DFT results

Task: estimate the DFT-r2SCAN result for La2PtAu (space group Pmc21).
Answer: E_form -1.08 eV per atom

Q: What does r2SCAN+U give for monoclinic Rb₂LiPuBr₆ (rubidium lithium plutonium bromide) (space group No. 14)?
A: The E_form is -1.97 eV per atom.

Q: What does r2SCAN+rVV10 give for Pa2Se2S (space group R-3m)?
A: The E_form is -1.66 eV per atom.

Q: What does DFT-r2SCAN give for Na6Mg(SO4)4 (space group P21/c)?
A: The E_form is -2.02 eV per atom.

Task: estimate the DFT-r2SCAN result for orthorhombic Sr₃Pt₃Zn intermetallic (space group No. 63).
Answer: E_form -0.85 eV per atom

Q: What does r2SCAN+rVV10 give for Ag2BiTe3 (space group Cmcm)?
A: The E_form is -0.07 eV per atom.

Task: estimate the DFT-r2SCAN result for hexagonal Sc₈PtIn₃ intermetallic (space group No. 186).
Answer: E_form -0.62 eV per atom

Task: estimate the DFT-r2SCAN result for monoclinic Pd₂Ag₃Au₄ intermetallic (space group No. 12).
Answer: E_form -0.11 eV per atom

Q: What does DFT-r2SCAN give for monoclinic FePd₄Cu₃ intermetallic (space group No. 12)?
A: The E_form is -0.07 eV per atom.

Q: What does DFT-r2SCAN give for Mo4Cr2Ge3C3 (space group C2/c)?
A: The E_form is -0.05 eV per atom.

Task: estimate the DFT-r2SCAN result for Sc6AlBi2 (space group P-62m).
Answer: E_form -0.55 eV per atom

Q: What does DFT-r2SCAN give for trigonal Sc₂CHF (space group No. 156)?
A: The E_form is -1.70 eV per atom.

Task: estimate the DFT-r2SCAN result for tetragonal Zr₂Pd₉In intermetallic (space group No. 123).
Answer: E_form -0.76 eV per atom

Q: What does r2SCAN+U give for monoclinic CuFeAsO₆ (space group No. 15)?
A: The E_form is -1.09 eV per atom.

Q: What does DFT-r2SCAN give for monoclinic Sc₂Fe₂C₃ (scandium iron carbide) (space group No. 12)?
A: The E_form is -0.29 eV per atom.

Task: estimate the DFT-r2SCAN result for orthorhombic Ti₃Rh₂Pt intermetallic (space group No. 65).
Answer: E_form -0.85 eV per atom

Task: estimate the DFT-r2SCAN result for tetragonal Mg₃Au₂Zn intermetallic (space group No. 123).
Answer: E_form -0.44 eV per atom

Q: What does DFT-r2SCAN give for orthorhombic BiIn₂IrO₈ (bismuth indium iridium oxide) (space group No. 65)?
A: The E_form is -1.29 eV per atom.

Q: What does r2SCAN+U give for orthorhombic NbWO₄ (niobium tungsten oxide) (space group No. 65)?
A: The E_form is -2.43 eV per atom.

Q: What does r2SCAN+rVV10 give for monoclinic TlMnPaSe₄ (thallium manganese protactinium selenide) (space group No. 11)?
A: The E_form is -1.07 eV per atom.

Task: estimate the DFT-r2SCAN result for tetragonal NbW₄Mo₅ intermetallic (space group No. 123).
Answer: E_form -0.04 eV per atom

Task: estimate the r2SCAN+rVV10 result for C13H16N2S (space group P-1).
Answer: E_form -0.06 eV per atom

Q: What does DFT-r2SCAN give for orthorhombic Ca₃Cu₆As₅ (calcium copper arsenide) (space group No. 59)?
A: The E_form is -0.61 eV per atom.

Task: estimate the DFT-r2SCAN result for orthorhombic Sr₂RhPtGa₄ intermetallic (space group No. 38).
Answer: E_form -0.73 eV per atom